Computed values

cubic Cu (Fm-3m), Cu-site Zr impurity at the 60° dislocation (b = 1/2⟨110⟩), b = 1/2⟨110⟩, ξ ∥ ⟨110⟩, (111) glide plane, defect repeated periodically every 7.6 Å along the line
functional: PBEsol
Zr nearest-neighbour distance at the dislocation core: 2.58 Å
Loewdin partial charge of the zirconium atom at the dislocation core: -0.51 e
core-centre distance of the minimum-energy site: 3.5 Å
excess Voronoi cell volume at its preferred segregation site in the solute-free core: 5.9 %

(101) surface of α-cristobalite SiO2 bearing 2.4 trimethylsiloxy and 2.4 OH groups per nm², etch step (*O)Si(CH3)3 + COF2(g) → (*O)SiF(CH3)2 + CH3(COF)(g) (COF2 replacing CH3), 1.63 nm^2 surface supercell
functional: RPBE//r2SCAN+rVV10
remark: not checked against measurements
pre-reaction adsorption energy, negative for a bound state: 0.33 eV
energy of the separated products relative to the separated reactants: -2.03 eV
ΔE_rxn (separated reactants → separated products, most favourable site found): -2.46 eV
energy of the adsorbed product state with respect to the separated reactants: -1.89 eV

Br loss from SiBr3Cl* to give SiBr2Cl* and Br* on Si-terminated C49-TiSi2(021) (a axis shortest, b axis longest)
functional: harmonic transition-state theory on r2SCAN+rVV10//rev-vdW-DF2
remark: the same calculation in rev-vdW-DF2 missed its lab check on barriers; DFT didn't follow the whole path
lg(k_fwd/s⁻¹) at 200 °C: 7.0
lg(k_fwd/s⁻¹) at 300 °C: 8.0
lg(k_fwd/s⁻¹) at 400 °C: 8.7
log10 k_b (s⁻¹ per site, unit coverages) at 300 °C: -5.0
log10 γ at 300 °C, γ = reaction probability per gas-surface collision: -5.5

amorphous In-Zn mixed oxide with a molar In-to-Zn ratio of 1:3, O atom (bonded to 2 In and 2 Zn; 2.69 Å from the defect) at interstitial H (charge -1; as H on metal; nearest metals Zn at 1.7 Å, Zn at 1.8 Å, Zn at 2.5 Å, Zn at 2.6 Å and Zn at 3.0 Å)
functional: r²SCAN
remark: such values missed their lab check; a learned potential made the glass; usually not the lowest form at this charge; includes a lasting rearrangement of the glass
¹⁷O quadrupolar coupling constant C_Q: 0.99 MHz
asymmetry parameter η of the electric field gradient tensor: 0.40

Sn at the Σ5 (310)[001] symmetric tilt grain boundary in bcc Mo, substituting for Mo, 3.19 solute atoms per nm²
functional: r²SCAN
minimum Sn-Mo distance: 2.74 Å
Bader-analysis charge state of the tin solute (negative = electrons gained): -0.22 e
expansion normal to the boundary relative to the clean boundary: 0.15 Å

a shorted capacitor of wurtzite Al0.67Sc0.33N (0001) between Zr(0001) electrodes, 8 cation planes thick, ordered alloy with zigzag chains of the rarer cation, hcp Zr strained to fit the film, single domain
functional: r2SCAN+rVV10
remark: not checked against measurements; an interface reacted
P_z(mid-film structure) − P_z(layered hexagonal) at zero field: 106.2 μC/cm²
electric displacement field at the center of the film: 106.3 μC/cm²
out-of-plane strain ε_zz in the middle of the film (vs. bulk at the same in-plane lattice constants): 0.1 %

aqueous cleavage of the B-O bond of B(OH)2-OSi(OH)3 (a cluster model of borosilicate glass) by NH2OH (by its O), microsolvated by 3 extra waters, 1 mol/L etchant, associative route
functional: LC-ωPBE-D3(BJ)/SMD//B3LYP-D4
remark: this method missed its lab check
effective activation Gibbs energy at 25 °C (maximum rise above the lowest preceding minimum, reactants included): 52.3 kJ/mol
log10 of the Eyring rate constant per bond (s⁻¹) at 25 °C and 1 M etchant: 3.6

SiH2CH2CHCH2* dissociation into CH2CHCH2* and SiH2* on the Co/Si-terminated CoSi2(110) surface
functional: RPBE//rev-vdW-DF2
remark: the barrier may be too low, as DFT didn't follow the whole path; a much lower path may exist
activation energy from the adsorbed reactant: 1.00 eV

RhSi (Pnma), Si on Rh's site
functional: r2SCAN + dilute-defect thermodynamics
remark: not checked against measurements
effective E_f of the defect in stoichiometric material at low T: 2.91 eV

initially bare cubic TaN(100), after adsorbing 10.4 O per nm², 0.77 nm² cell
functional: RPBE//r2SCAN+rVV10
remark: a rebuilt layer, which a real surface needn't reach; r2SCAN+rVV10's magnetism here may be an artefact; the slab may be too thin; the starting surface has a lower form
φ: 4.86 eV
Φ(modified) − Φ(unmodified): 1.92 eV

Mo(HBr)(NH)Br2* → Mo(NH)Br2* + HBr* on the Mo/N-terminated β-Mo2N(001) surface
functional: optB88-vdW//rev-vdW-DF2
remark: the same calculation in rev-vdW-DF2 missed its lab check; the saddle has no imaginary mode on a rigid slab
activation energy from the adsorbed reactant: 0.20 eV

H/Ge(001)-(2×1), H-covered everywhere but the reaction site, reaction H2S(g) → SH* + H* (dissociative adsorption) at the two atoms of one dimer (bare Ge and bare Ge), periodic surface cell, 2.56 nm²
functional: r2SCAN+rVV10
remark: this method missed its lab check on barriers
activation energy with respect to the adsorbed reactant: 0.20 eV
TS energy vs. separated reactants: -0.47 eV
backward reaction barrier: 1.41 eV